Calculations on the etch step (*Si)SiF3 + HF(g) + H2O(g) → *SiH + H2O(g) + SiF4(g) (HF breaking the last Si-Si back bond, with H2O as the proton's relay; once the site has reacted with 2 HF) on Si(100)-(2×1), with one H on each dimer atom (1.18 nm² cell) with transition-state theory on ωB97M-V//r2SCAN+rVV10 (remark: r2SCAN+rVV10 missed its lab check on barriers) yield a log10(k/s⁻¹) from the adsorbed state at 25 °C of -15.8, a log10(k/s⁻¹) from the adsorbed state at 250 °C of -4.6 and a log10(k/s⁻¹) from the adsorbed state at 600 °C of 1.2. With transition-state theory on HSE06-D3(BJ)//r2SCAN+rVV10, we obtain for the reaction O-SiMe2(NMe2)* + H2O2 → O-SiMe(NMe2)(OMe)* + H2O (oxidant's insertion; following O-H* + SiMe2(NMe2)2 → O-SiMe2(NMe2)* + HNMe2; the grafted Si is bonded to one O of the surface) on α-cristobalite SiO2(101) with 4.9 single silanols per nm² (1.63 nm² cell) (remark: not checked against measurements; a structure isn't fully relaxed) a log10(k/s⁻¹) from the adsorbed state at 300 °C of -7.7 and a log10(k/s⁻¹) from the adsorbed state at 400 °C of -4.6. Calculations on the reaction SiHCl* → Si* + HCl(g) (elimination from an adsorbed fragment; the group's Cl leaves with one of its own H atoms) bridging the two atoms of one dimer (Ge and Ge) on otherwise clean Si(001)-2×1, with its top layer of Ge (2.36 nm² cell) with transition-state theory on HSE06-D3(BJ)//r2SCAN+rVV10 (remark: not checked against measurements; the products lie above the transition state) yield a log10 of the rate constant in s⁻¹ at 400 °C of -2.9, a log10 of the rate constant in s⁻¹ at 600 °C of 0.8, a log10 of the rate constant in s⁻¹ at 800 °C of 3.2 and a log10 of the rate constant in s⁻¹ at 1000 °C of 4.8.